Within HSE, KNaMgSnSe4 in C2/c is found to have a calculated band gap of 1.88 eV.
BiCu2SbSe2S2 in Pmn21 was studied in r2SCAN+D4, where its volume equals 22.5 Å³ per atom.
The (431) facet of B5AsP4 in I-4 was studied in r2SCAN+rVV10 (remark: may be polar), where its surface energy equals 2.41 J/m².
Within a search for surface states (r2SCAN+rVV10), CdZnBe2Te4 in Pmn21 (remark: may differ on a face or cut of like energy) is found to have a calculated reach of empty surface states into the gap of 0.00 eV, a calculated reach of filled surface states into the gap of 0.00 eV and a calculated part of the gap that surface states fill of 0.00 eV.
Within r2SCAN+rVV10, Sr5Bi2Te2 in Cmcm is found to have a shear modulus of 15 GPa and a Young's modulus of 39 GPa.
Within r²SCAN, the (001) surface of Pd7Tl in P4/mmm (remark: on the Pd side of (001), next to Pd) is found to have a barrier to splitting gaseous H2O in r2SCAN of 0.34 eV, a barrier to splitting adsorbed H2O in r2SCAN of 0.77 eV, a transition-state energy for splitting H2O in r2SCAN of 0.34 eV and an energy of H2O's fragments side by side in r2SCAN of -0.39 eV.
Within r2SCAN, against HSE06's band edges, aluminum-site beryllium (Be(Al)) in TlAlS2 in C2/c is found to have a defect's acceptor level, above the valence-band top of 0.41 eV, a defect's deepest level, from the nearer band edge of 0.41 eV, a peak of the defect's emission of 1.18 eV and a defect's classical barrier to capture of 0.34 eV.
A neutral vacancy on the titanium sublattice (V(Ti)) in Ti9Ni2Ru18B8 in P4/mbm was studied in r²SCAN, where its change of the net moment by a vacancy equals -0.40 μB.
Within r²SCAN, tungstic oxide (WO3) in I-42d is found to have a magnetic moment of 0.00 μB per atom.
trigonal potassium fluorogermanate was studied in r2SCAN+rVV10, where its density equals 3.61 g/cm³, its energy above competing phases equals -72 meV/atom and its cohesive energy equals 4.30 eV/atom. Experiment gives it a density of 3.32 g/cm³.
Within r²SCAN, the (20-1) facet of WPt3 in Cm is found to have a surface energy of 2.50 J/m².
Within r²SCAN, V5S9 in P-3m1 is found to have a density of 3.59 g/cm³, an energy above competing phases of 31 meV/atom, a cohesive energy of 4.66 eV/atom and a states at Fermi level of 0.29 per eV per atom.
The (115) facet of orthorhombic dimanganese boride was studied in r²SCAN, where its surface energy equals 2.79 J/m².
Pb35Bi2Ti11O72 in Pm was studied in r2SCAN+rVV10, where its density equals 8.43 g/cm³ and its cohesive energy equals 4.81 eV/atom.
Ag8C31N24S in P1 was studied in r2SCAN+D4, where its calculated band gap equals 1.63 eV.
PdPt5 in C2/m was studied in r²SCAN, where its bulk modulus equals 248 GPa.